Simulation summary

Formula & System & Theory & Remark & Result \\
\hline
cyclic adsorbate cyclo[C(CH$_{3}$)CH$_{2}$CH$_{2}$CH$_{2}$CH$_{2}$] on an Ir(100) slab & - & optB88-vdW//rev-vdW-DF2 & the same calculation in rev-vdW-DF2 missed its lab check & formation energy relative to CH$_{4}$(g) and H$_{2}$(g) 3.55 eV \\
SiH$_{3}$SiHSiH$_{3}$ on iPr-dad-precovered Ni/Si-terminated NiSi(111) (0.6 iPr-dad/nm²) & 1.54 nm² cell, iPr-dad: 1,4-diisopropyl-1,4-diazabutadiene & optB88-vdW//rev-vdW-DF2 & the same calculation in rev-vdW-DF2 missed its lab check on clean surfaces & formation energy relative to SiH$_{4}$(g) and H$_{2}$(g) -1.28 eV \\
interstitial H near the interface of GeO2 on Ge(001) & 2.5 Å into the Ge from interface 2, bonded to 1 O at charge +1, bonded to 1 Ge at charge -1, Fermi level at the VBM of Ge, against H2 molecules & hybrid DFT (HSE06) & one site in one model; includes a wider rearrangement of the stack; not converged with the cell's size; its depth differs with its charge; not checked against measurements & formation energy of the defect with charge q = +1 1.00 eV \\
N(CH$_{3}$)$_{2}$* on Al-terminated NiAl(100) & - & RPBE//rev-vdW-DF2 & the same calculation in rev-vdW-DF2 missed its lab check & formation energy relative to CH$_{4}$(g), NH$_{3}$(g) and H$_{2}$(g) 1.44 eV \\